Q: What does r2SCAN-D4/SMD//B3LYP-D4 give for the wet-etch step in which aqueous F⁻ breaks the Hf-O bond of the HfO2 cluster model Hf(OH)3-OHf(OH)3 (microsolvated by 3 extra waters, 1 mol/L etchant, metal binds the entering ligand first) (remark: this method missed its lab check; includes the metal's uptake of water; the metal may hold too few waters; forms with a further bridge, which can be much lower, were left out)?
A: The free energy of the pre-reaction complex with respect to the isolated reactants at 25 °C is -43.9 kJ mol⁻¹, the G(TS1) − G(separated reactants) for Hf–F formation at 25 °C is -18.3 kJ mol⁻¹, the Gibbs free energy of the intermediate (bond intact, new non-water ligand on the metal) relative to the separated reactants at 25 °C is -95.6 kJ mol⁻¹, the Gibbs energy of the Hf–O cleavage transition state (TS2) at 25 °C measured from the reactants at infinite separation is -50.0 kJ mol⁻¹ and the relative Gibbs energy of the post-reaction complex (25 °C, separated reactants as zero) is -51.7 kJ mol⁻¹.